Simulation summary

KGdSeS (space group P2/m) was studied in PBEsol, where its volume per atom equals 27.2 Å^3/atom.
TiAu<sub>4</sub> (space group I4/m) (uniaxial strain ε = +1.5% along [100]) was studied in r2SCAN, where its N(E) within ~0.2 eV of E<sub>F</sub> equals 0.626 states/eV per atom.
TiGaPt<sub>10</sub>P<sub>2</sub> (space group I4/mmm) was studied in PET-MAD-S 1.6 (machine-learned potential), where its shear modulus (VRH average) equals 63.50 GPa, its Young's modulus (Voigt–Reuss–Hill average) equals 172.3 GPa, its single-crystal elastic constant C11 equals 323.1 GPa, its single-crystal elastic constant C12 equals 125.5 GPa, its single-crystal elastic constant C13 equals 149.1 GPa and its single-crystal elastic constant C33 equals 306.7 GPa.
Within r2SCAN, YbFe2Ge2 (space group I4/mmm) (spins alternating (110) planes) (remark: doubtful) is found to have a volume per atom of 16.8 Å^3/atom.
GeS$_8$Sc$_4$Sn (space group R3m, rhombohedral) was studied in PET-MAD-S 1.6 (machine-learned potential), where its shear modulus (VRH average) equals 18.35 GPa, its Young's modulus (Voigt–Reuss–Hill average) equals 50.10 GPa, its single-crystal elastic constant C11 equals 96.83 GPa, its single-crystal elastic constant C12 equals 46.59 GPa, its single-crystal elastic constant C13 equals 44.04 GPa and its single-crystal elastic constant C33 equals 96.16 GPa.
Within LDA, zirconium monotelluride (ZrTe) (space group F-43m) is found to have a N(E) within ~0.2 eV of E<sub>F</sub> of 1.901 states/eV per atom and a Fermi-surface average of v<sub>F</sub> of 2.137 10⁵ m/s.
Ti3Cu5Al2 (space group P4/mmm) was studied in PBEsol, where its E<sub>form</sub> equals -0.17 eV per atom.
Within HSE06, GdCoPbSi<sub>2</sub> (space group Aem2) (at 5 GPa) is found to have a N(E) within ~0.2 eV of E<sub>F</sub> of 0.282 states/eV per atom, a spin polarization near the Fermi level of 2.11 % and a largest single-site spin moment (m<sub>max</sub>) of 7.082 μB.
When SrO (Fm-3m) is measured, the longitudinal speed of sound is 5.761 km/s (240 K, Hill average of single-crystal elastic constants), the transverse speed of sound is 3.423 km/s (rock salt, single crystal, 298 K, Hill average from single-crystal constants, ultrasonic pulse) and the Debye temperature is 446 K (rock salt, calorimetric, from very high temperature heat capacity). Within rigid-ion Morse (force field), rock-salt strontium monoxide is found to have a polycrystalline longitudinal sound velocity of 5.102 km s⁻¹, a transverse sound velocity v<sub>t</sub> of the polycrystalline aggregate of 2.868 km s⁻¹ and a Θ<sub>D</sub> (elastic) of 369.3 K.
Within PBEsol+DMFT, C4Cl3CoO4Ge (space group R3) is found to have a maximum dynamically screened moment of a d shell in the paramagnetic state of 0.000 μB and a largest instantaneous d-shell magnetic moment of 1.280 μB.
Within r2SCAN, NbMo<sub>2</sub>CrN<sub>4</sub> (space group P3m1) (remark: doubtful: two programs disagree under PBEsol) is found to have a unit cell dimension c of 11.12 Å and an avg. NN distance at the Nb site (6 neighbors) of 2.207 Å.
HfSb (space group P2<sub>1</sub>3) was studied in HSE06, where its computed E<sub>gap</sub> equals 0.00 eV.
Within r2SCAN, Mo<sub>8</sub>Co (space group I4/mmm) is found to have an E<sub>form</sub> of 0.09 eV per atom.
Within PBEsol, TaAg (space group Cmme) is found to have a volume per atom of 17.1 Å^3/atom.
ScGeSe<sub>3</sub> (space group Cmc2<sub>1</sub>) was studied in r2SCAN+rVV10, where its lattice parameter a equals 3.780 Å, its unit-cell parameter b equals 18.93 Å, its unit cell dimension c equals 6.704 Å, its mass per unit volume equals 4.908 g cm⁻³ and its mean nearest-neighbour distance equals 2.567 Å.
BaPd<sub>2</sub>Si (space group Pmmn) was studied in PBEsol, where its N(E) within ~0.2 eV of E<sub>F</sub> equals 0.414 states/eV per atom.